With r2SCAN on r2SCAN+rVV10 geometries, we obtain for intact adsorbed iPrOH on clean Ru(0001) surface (coverage 0.99 per nm²) a work function after adsorption of 4.06 eV.

With r2SCAN on r2SCAN+rVV10 geometries, we obtain for reacted SiH4 (split into SiH (on Ir) and 3 × H (on Ir)) on clean Ir(111) surface (coverage 0.98 per nm²) (remark: other products may be lower) a work function after adsorption of 4.95 eV.

With r2SCAN on r2SCAN+rVV10 geometries, we obtain for reacted H2S (split into SH (on Mo) and H (on Mo)) on Mo(110), with half a layer of O in threefold hollows (2×1) (coverage 0.89 per nm²) (remark: other products may be lower) a work function after adsorption of 5.00 eV.

Calculations on the adsorbed product of the step MoCl5 → MoCl4* + Cl* on clean Cu(111) surface (coverage 1.14 per nm²) with r2SCAN on r2SCAN+rVV10 geometries (remark: the product may have lower forms) yield a work function after adsorption of 5.08 eV.

With r2SCAN on r2SCAN+rVV10 geometries, we obtain for the adsorbed product of the step Hf(NEtMe)4 → Hf(NEtMe)3* + NEtMe* on clean (100)-oriented TiN surface (coverage 0.86 per nm²) (remark: the product may have lower forms) a work function after adsorption of 2.11 eV.

With r2SCAN on r2SCAN+rVV10 geometries, we obtain for reacted SnCl4 (split into Cl2Sn (on Ru) and 2 × Cl (on Al and Ru)) on bare RuAl(110) (coverage 1.00 per nm²) (remark: other products may be lower) a work function after adsorption of 5.23 eV.

With r2SCAN on r2SCAN+rVV10 geometries, we obtain for intact adsorbed SiH3(NEt2) on clean (110)-oriented NiAl surface (coverage 1.08 per nm²) a work function after adsorption of 3.59 eV.

With r2SCAN on r2SCAN+rVV10 geometries, we obtain for intact adsorbed EtCOOH on clean (001)-oriented C54 TiSi<sub>2</sub> surface (coverage 0.64 per nm²) (remark: the thin slab distorts; the surface is metastable, as it has a lower form; a bond of the surface opens) a work function after adsorption of 3.42 eV.

With r2SCAN on r2SCAN+rVV10 geometries, we obtain for reacted SiH4 (split into SiH3 (on Co) and H (on Co and Si)) on bare CoSi2(111), ending in a Si-Co-Si trilayer (coverage 0.91 per nm²) (remark: other products may be lower) a work function after adsorption of 5.34 eV.